Calculated properties

We ran r2SCAN+U+rVV10 on RbKV2Cl8 (R-3) and found that its DOS effective mass m_d* of the conduction band is 14 mₑ, its effective conduction band density of states (300 K) is 1.3e+21 cm^-3, its energy separation to the next conduction band of the same spin is 0.00 eV, its energy of the opposite-spin conduction band minimum above the CBM is 0.88 eV, its m_h is 14 mₑ and its effective hole mass for density of states calculations is 11 mₑ. When CuAt2O6 (P21) is calculated with r2SCAN+U, the formation energy is -0.53 eV/atom.